When rhombohedral Ga12Pd6Ca (R-3m, no. 166) is calculated with DFT (r2SCAN), the average Bader volume of Ca is 15.8 Å^3, the average Bader volume of Pd is 19.3 Å^3 and the average Bader volume of Ga is 16.0 Å^3. When Zr3Cu3Al2 (P63/mcm) is calculated with DFT (r2SCAN), the average Bader volume of Zr is 16.8 Å^3, the average Bader volume of Cu is 19.4 Å^3 and the average Bader volume of Al is 12.5 Å^3.